bare GaN(0001)-2×2 surface with Ga adatoms, reaction AsH3(g) → AsH2* + H* (dissociative adsorption; AsH2 goes to the Ga rest atom and H to the Ga adatom) at an adatom and the nearest rest atom (bare Ga and bare Ga), surface supercell of 1.05 nm² by RPBE//r2SCAN+rVV10 (remark: r2SCAN+rVV10 missed its lab check on barriers) => activation energy from the adsorbed state 0.56 eV, ΔE‡ measured from the infinitely separated reactants 0.32 eV, reverse activation barrier Ea(rev) 1.26 eV
chlorine-covered germanium (110) surface, reaction Ge2H6(g) + Cl* → GeH3* + GeH3Cl(g) (exchange with a surface group; the two bonds swap partners) at a surface Ge atom, surface supercell of 1.36 nm² by rev-vdW-DF2//r2SCAN+rVV10 (remark: not checked against measurements; a higher saddle may lie on the way; includes the strain of a crowded layer; other bonds change too; the products lie above the transition state; the saddle covers only a later part of the step) => activation energy from the adsorbed state -0.08 eV, ΔE‡ measured from the infinitely separated reactants -0.43 eV, overall activation energy, largest rise from any state to a later one, with desorption included 0.22 eV
amorphous Si2N2O, reaction Si-O + H2S → Si-SH + H-O of one molecule with one Si-O bond, at one 1.64 Å bond picked as typical, with the attacked Si bonded to 1 O and 3 N, and the leaving O to 2 Si at an angle of 114° to the bond by PBE0-D3(BJ) on r2SCAN+rVV10 geometries (remark: barely checked against measurements; a learned potential made the glass; other bonds change too; probably about 0.2 eV too low, to judge by coupled cluster on molecules; the highest of 2 saddles; includes the molecule's move from another atom, where it may react more easily; the attacked bond doesn't fully break) => ETS − E(lowest state of the molecule beside the bond) 2.10 eV
β-Si₃N₄(0001) surface terminated with 6.0 F and 6.0 NH per nm², ligand transfer F* + SiHCl(CH3)2 → Cl* + SiHF(CH3)2, which hands Cl to a top Si atom (originally bonded to 3 N and 1 F), cell area 1.50 nm² by r2SCAN+rVV10 (remark: this method missed its lab check on barriers) => activation energy from the adsorbed state 2.28 eV, relative energy of the transition state, with the separated reactants as zero 1.76 eV, Ea,rev (from the adsorbed products) 1.98 eV, overall energy barrier, desorption included (largest energy rise from any state to any later state) 2.28 eV